Calculated properties

Ti3CrFe4 (Im-3m, No. 229); PBEsol; formation enthalpy: -0.25 eV atom⁻¹
MnInGaO4 (R3m); r2SCAN+U; formation enthalpy: -2.04 eV atom⁻¹
W2HBr5 (Ama2, No. 40); r2SCAN+U+rVV10; formation enthalpy: -0.45 eV atom⁻¹
Ba4Mo9S22 (P1, No. 1); r2SCAN+rVV10; formation enthalpy: -1.28 eV atom⁻¹
ZrTaBN (Cmcm); PBE; formation enthalpy: -1.21 eV atom⁻¹
Tl3Ca2La3S8 (R-3m, No. 166); r2SCAN; formation enthalpy: -1.87 eV atom⁻¹
Mn6ZnGaC2 (Fm-3m); r2SCAN; formation enthalpy: -0.16 eV atom⁻¹
RbK2ScF6 (P2_1/c, No. 14); r2SCAN; formation enthalpy: -3.55 eV atom⁻¹
UFe2SiC (Cmcm); PBE; formation enthalpy: -0.39 eV atom⁻¹
BeF2 (I4_132, No. 214); r2SCAN; formation enthalpy: -3.40 eV atom⁻¹ [observed: BeF2 (phase not stated): formation enthalpy = -1026.8 kJ/mol (298 K)]
CaIr3B2 (P6/mmm); r2SCAN; formation enthalpy: -0.65 eV atom⁻¹
Ag5(HF2)2F8 (C2/m); r2SCAN; formation enthalpy: -1.38 eV atom⁻¹
Ti3ZnSb2 (P-4m2); r2SCAN; formation enthalpy: -0.38 eV atom⁻¹
Ta4FeP (P4/mcc, No. 124), non-spin-polarized; r2SCAN; formation enthalpy: -0.37 eV atom⁻¹
half-Heusler VFeSb, non-spin-polarized; r2SCAN+rVV10; formation enthalpy: -0.12 eV atom⁻¹
CaAl2P2 (R-3m, No. 166); HSE06; formation enthalpy: -0.85 eV atom⁻¹